Simulation summary

Compound & Symmetry & Method & Result \\
\hline
orthorhombic AlYBa2S5 & Cmc21, #36 & r²SCAN and r²SCAN+rVV10 & index of refraction for a-polarized light 2.247; refractive index for light polarized along the b axis 2.190; refractive index for light polarized along the c axis 2.170 \\
Lu5Y11O24 & P1 & DFT (r2SCAN) & refractive index for light polarized at θ = 45° from z and φ = 19° from x 1.944; refractive index for light polarized at θ = 66° from z and φ = −97° from x 1.945; refractive index for light polarized at θ = 54° from z and φ = 154° from x 1.947 \\
rhombohedral Sn3SrCs4Se9 & R3, #146 & DFT (r2SCAN) & ordinary refractive index 2.216; refractive index for light polarized along the c axis 2.216 \\
tetragonal ZrHfBa2N4 & P4mm, #99 & DFT (r2SCAN) & ordinary refractive index 2.562; refractive index for light polarized along the c axis 2.599 \\
defect chalcopyrite mercury selenogallate & - & DFT (r2SCAN) & ordinary refractive index 2.777; refractive index for light polarized along the c axis 2.716 \\
monoclinic ZnCdTe2 & Cm, #8 & DFT (r2SCAN) & refractive index for light polarized along the b axis 2.729; refractive index for light polarized at θ = 35° from z and φ = 180° from x 2.737; refractive index for light polarized at θ = 55° from z and φ = 0° from x 2.759 \\
rhombohedral LaCaPTe & R3m, #160 & r²SCAN and r²SCAN+rVV10 & ordinary refractive index 2.927; refractive index for light polarized along the c axis 2.803 \\
tetragonal GaZn2AgTe4 & I-42m, #121 & DFT (r2SCAN) & ordinary refractive index 2.963; refractive index for light polarized along the c axis 2.964 \\
tetragonal AlPSe4 & P-42c, #112 & r²SCAN and r²SCAN+rVV10 & ordinary refractive index 2.318; refractive index for light polarized along the c axis 2.343 \\
hexagonal dilithium peroxide & P-6m2, #187 & DFT (r2SCAN) & ordinary refractive index 1.552; refractive index for light polarized along the c axis 1.843 \\
SrO3 & Aea2 & DFT (r2SCAN) & index of refraction for a-polarized light 1.686; refractive index for light polarized along the b axis 1.730; refractive index for light polarized along the c axis 1.654 \\
tetragonal Cd2HgMgSe4 & I-42m, #121 & r²SCAN and r²SCAN+rVV10 & ordinary refractive index 2.545; refractive index for light polarized along the c axis 2.556 \\